Calculated properties

clean Si-Co-Si trilayer-terminated CoSi2(111), Cl atom (bonded to Mo) of intact adsorbed MoCl5, adsorbed at a surface density of 0.91 × 10¹⁴ per cm² by PBEsol ΔSCF on r2SCAN+rVV10 geometries (remark: its lab check passed, but had no case like this; at best metastable, as a reacted form is lower; a charge-transfer final state, so the main line may lie higher) → Cl 2p3/2 BE (vs. EF, one-point calibration to experiment) 197.36 eV
amorphous Si2N2O with surface densities of 1.7 NH2, 3.4 OH and 3.4 NH per nm², Cl atom (bonded to Al; accepting 2 H bonds from O) of intact adsorbed AlMe2Cl, adsorbed at a surface density of 0.85 × 10¹⁴ per cm² by r2SCAN ΔSCF on r2SCAN+rVV10 geometries (remark: its lab check passed, but had no case like this; one small patch, and a learned potential made the glass; the surface is metastable, as it has a lower form) → Cl 2p3/2 binding energy (referenced to the vacuum level of the adsorbate-free surface, calibrated to one measured line) 203.94 eV
symmetrically dimerized bare diamond(100)(2×1) surface, Cl atom (bonded to Mo, and to C of the surface) of intact adsorbed MoO2Cl2, adsorbed at a surface density of 0.99 × 10¹⁴ per cm² by HSE06 ΔSCF on r2SCAN+rVV10 geometries (remark: its lab check passed, but had no case like this; partly dissociated, with a bond stretched by over 18%) → Cl 2p3/2 binding energy (referenced to the vacuum level of the adsorbate-free surface, calibrated to one measured line) 205.65 eV
Si0.5Ge0.5(100)-(2×1) with the dangling bond of every dimer atom saturated by one Cl, surface Cl atom (bonded to Si of the adsorbate; 2.3 Å above the adsorbate-free surface's top heavy atom) beside reacted SiH3(NiPr2) (split into C6H16ClNSi (with Cl from the slab, with no bond to the surface) and H (on Ge)), adsorbed at a surface density of 0.82 × 10¹⁴ per cm² by HSE06 ΔSCF on r2SCAN+rVV10 geometries (remark: its lab check passed, but had no case like this; one random arrangement of the alloy; other products may be lower) → Cl 2p3/2 binding energy (referenced to the vacuum level of the adsorbate-free surface, calibrated to one measured line) 204.46 eV
(0001)-oriented wurtzite-phase ZnO, surface-hydroxylated to 5.6 bridging OH groups/nm², Cl atom (in Cl4Ta; bonded to Ta; Cl-Ta 2.42 Å) of reacted TaCl5 (split into Cl4Ta (on O and Zn) and Cl (on Zn)), adsorbed at a surface density of 0.92 × 10¹⁴ per cm² by PBEsol ΔSCF on r2SCAN+rVV10 geometries (remark: its lab check passed, but had no case like this; the slab has an unscreened polarization field; the slab's own field lowers the top's lines by roughly 0.2 eV against the substrate's; other products may be lower) → Cl 2p3/2 binding energy (referenced to the vacuum level of the adsorbate-free surface, calibrated to one measured line) 201.29 eV
Cl-terminated Si(100)-(2×1) (one Cl per dimer atom), Cl atom (in Cl2Si; bonded to Si; one of 2 alike) of reacted SiCl2 (turned into Cl3Si (with Cl from the slab, on Si)), adsorbed at a surface density of 0.85 × 10¹⁴ per cm² by HSE06 ΔSCF on r2SCAN+rVV10 geometries (remark: its lab check passed, but had no case like this; other products may be lower) → Cl 2p3/2 binding energy (referenced to the vacuum level of the adsorbate-free surface, calibrated to one measured line) 205.07 eV
W(110) slab with a p(2×1) array of O adatoms in threefold-coordinated hollows (½ monolayer), Cl atom (in Cl3Hf; bonded to Hf, and to 2 W of the surface) of the adsorbed product of the step HfCl4 → HfCl3* + Cl*, adsorbed at a surface density of 0.88 × 10¹⁴ per cm² by RPBE ΔSCF on r2SCAN+rVV10 geometries (remark: its lab check passed, but had no case like this; the product may have lower forms) → Cl 2p3/2 BE (vs. EF, one-point calibration to experiment) 198.98 eV
fluorine-terminated m-HfO2(001) with a bridging F density of 7.6 nm⁻², Cl atom (bonded to Ti; Cl-Ti 2.19 Å) of intact adsorbed TiCl4, adsorbed at a surface density of 0.95 × 10¹⁴ per cm² by PBEsol ΔSCF on r2SCAN+rVV10 geometries (remark: its lab check passed, but had no case like this; one of several forms of this termination; the surface is metastable, as it has a lower form) → Cl 2p3/2 binding energy (referenced to the vacuum level of the adsorbate-free surface, calibrated to one measured line) 204.37 eV
θ-TaN(0001), with a full layer of NH in the places of the next N, Cl atom (in Cl3Ta; bonded to Ta; accepting an H bond from N; Cl-Ta 2.51 Å) of the adsorbed product of the step N-TaCl4* + H → N-TaCl3* + HCl (earlier: TaCl5 binds at N-H and loses Cl as HCl), coverage 1.12 per nm² by RPBE ΔSCF on r2SCAN+rVV10 geometries (remark: its lab check passed, but had no case like this; an idealized termination; the program warned about the relaxation's electronic state; the slab is probably too thin, so it may be 0.4 eV off; the product may have lower forms) → Cl 2p3/2 BE (vs. EF, one-point calibration to experiment) 197.48 eV
OH-covered β-Ga2O3(010) (terminal hydroxyl density 5.8 nm⁻², bridging hydroxyl density 5.8 nm⁻²), Cl atom (in Cl3Ti; bonded to Ti; one of 2 alike) of the adsorbed product of the step O-H* + TiCl4 → O-TiCl3* + HCl, adsorbed at a surface density of 0.73 × 10¹⁴ per cm² by HSE06 ΔSCF on r2SCAN+rVV10 geometries (remark: its lab check passed, but had no case like this; the product may have lower forms) → Cl 2p3/2 binding energy (referenced to the vacuum level of the adsorbate-free surface, calibrated to one measured line) 203.66 eV
clean Cu(110) surface, Cl atom (in Cl4Mo; bonded to Mo, and to 2 Cu of the surface; one of 2 alike) of the adsorbed product of the step MoCl5 → MoCl4* + Cl*, adsorbed at a surface density of 0.93 × 10¹⁴ per cm² by r2SCAN ΔSCF on r2SCAN+rVV10 geometries (remark: its lab check passed, but had no case like this; the product may have lower forms) → Cl 2p3/2 BE (vs. EF, one-point calibration to experiment) 198.83 eV
bare (100) face of MgO, Cl atom (in Cl3Ti; bonded to Ti; Cl-Ti 2.21 Å) of the adsorbed product of the step TiCl4 → TiCl3* + Cl*, adsorbed at a surface density of 0.71 × 10¹⁴ per cm² by HSE06 ΔSCF on r2SCAN+rVV10 geometries (remark: its lab check passed, but had no case like this; the product may have lower forms) → Cl 2p3/2 binding energy (referenced to the vacuum level of the adsorbate-free surface, calibrated to one measured line) 203.31 eV
Ir(111) surface with a 1/4 ML (2×2) oxygen overlayer in fcc hollow sites, Cl atom (bonded to W; Cl-W 2.26 Å) of intact adsorbed WOCl4, adsorbed at a surface density of 0.98 × 10¹⁴ per cm² by RPBE ΔSCF on r2SCAN+rVV10 geometries (remark: its lab check passed, but had no case like this; partly dissociated, with a bond stretched by over 18%; at best metastable, as a reacted form is lower; a bond of the surface opens) → Cl 2p3/2 BE (vs. EF, one-point calibration to experiment) 198.26 eV
clean m-ZrO2(-111), Cl atom (bonded to Ti) of intact adsorbed TiCl4, adsorbed at a surface density of 0.75 × 10¹⁴ per cm² by HSE06 ΔSCF on r2SCAN+rVV10 geometries (remark: its lab check passed, but had no case like this) → Cl 2p3/2 binding energy (referenced to the vacuum level of the adsorbate-free surface, calibrated to one measured line) 204.25 eV
clean α-Al2O3(0001) surface, Cl atom (bonded to Nb, and to Al of the surface; one of 3 alike) of intact adsorbed NbCl5, adsorbed at a surface density of 0.73 × 10¹⁴ per cm² by r2SCAN ΔSCF on r2SCAN+rVV10 geometries (remark: its lab check passed, but had no case like this; at best metastable, as a reacted form is lower) → Cl 2p3/2 binding energy (referenced to the vacuum level of the adsorbate-free surface, calibrated to one measured line) 204.64 eV
amorphous Si3N4 surface with F and NH densities of 4.3 and 4.3 nm⁻², respectively, Cl atom (bonded to B; one of 3 alike) of intact adsorbed BCl3, adsorbed at a surface density of 0.86 × 10¹⁴ per cm² by PBEsol ΔSCF on r2SCAN+rVV10 geometries (remark: its lab check passed, but had no case like this; one small patch, and a learned potential made the glass; the surface is metastable, as it has a lower form) → Cl 2p3/2 binding energy (referenced to the vacuum level of the adsorbate-free surface, calibrated to one measured line) 203.64 eV